## skutterudite CeOs₄P₁₂
r2SCAN results
E_coh: 5.25 eV per atom

## trirutile CoSb₂O₆
r2SCAN results
E_coh: 4.46 eV per atom

## LiBaB₉O₁₅ (space group R-3c, no. 167)
r2SCAN results
E_coh: 6.63 eV per atom

## MgO (space group Fm-3m, no. 225)
r2SCAN results
E_coh: 5.25 eV per atom
observed: cohesive energy 1000 kJ/mol (enthalpy of atomization)

## langasite-type Ca₃Ga₃TaSi₂O₁₄
r2SCAN results
E_coh: 6.03 eV per atom

## NaInSe2 (space group R-3m)
r2SCAN results
E_coh: 3.15 eV per atom

## Co2TiSi (space group Fm-3m)
r2SCAN+rVV10 results
E_coh: 5.63 eV per atom

## inverse spinel NiFe₂O₄ (space group Imma, no. 74)
r2SCAN+rVV10 results
E_coh: 5.36 eV per atom

## B2 CsBr
r2SCAN+rVV10 results
E_coh: 3.19 eV per atom
observed: cohesive energy 143.4 kcal/mol (298 K)

## Sc5Sn3 (space group P63/mcm)
r2SCAN+rVV10 results
E_coh: 4.72 eV per atom

## rock-salt RbF
r2SCAN results
E_coh: 3.67 eV per atom
observed: cohesive energy 3.54 eV per atom (NaCl structure)

## orthorhombic SrPbO₃
r2SCAN results
E_coh: 4.53 eV per atom

## rock-salt LaN (space group Fm-3m, no. 225)
r2SCAN+rVV10 results
E_coh: 6.10 eV per atom
observed: cohesive energy 1205 kJ/mol, or 6.244 eV per atom (heats of formation)

## rock-salt HfC
r2SCAN results
E_coh: 8.07 eV per atom
observed: cohesive energy 8.225 eV per atom (NaCl type)

## Ti4Ni2O (space group Fd-3m)
r2SCAN results
E_coh: 5.56 eV per atom

## Ba2NiWO6 (space group Fm-3m)
r2SCAN results
E_coh: 6.00 eV per atom

## Sr-åkermanite (Sr2MgSi2O7) (space group P-421m)
r2SCAN+rVV10 results
E_coh: 6.23 eV per atom

## α-V₂C
r2SCAN results
E_coh: 6.22 eV per atom

## AlB2-type YB₂
r2SCAN results
E_coh: 6.13 eV per atom

## antifluorite Na2S (space group Fm-3m)
r2SCAN results
E_coh: 2.98 eV per atom
observed: cohesive energy 207.4 kcal/mol (antifluorite)

## zabuyelite (Li2CO3) (space group C2/c), on the r2SCAN structure
AFQMC results
E_coh: 5.23 eV per atom

## 1T-ZrSe₂
r2SCAN+rVV10 results
E_coh: 5.36 eV per atom
observed: cohesive energy 5.09 eV per atom (heats of formation)

## Zn₂Mo₃O₈ (space group P6₃mc, no. 186)
r2SCAN results
E_coh: 5.27 eV per atom

## ScSI (space group Pmmn, no. 59)
r2SCAN+rVV10 results
E_coh: 4.79 eV per atom